Calculated properties

We ran r²SCAN on the recoil ejection of HfF from the surface of initially bare amorphous HfO2, then modified (O replaced by 2 F: 10.0 per nm²) (kick along the outward normal to the group HfF as a whole with ligands that it shared with its neighbours, which has 3 Hf-O, 2 Hf-F and 1 F-Hf bonds to the surface and whose Hf lies 3.39 Å below the highest atom, 1.19 nm² cell at 0 K) (remark: a learned potential made the glass) and found that its mean Bader charge on the bonded F neighbors before the kick is -0.76 e, its mean Bader charge on the bonded Hf neighbors before the kick is 2.80 e and its mean Bader charge on the bonded O neighbors before the kick is -1.30 e.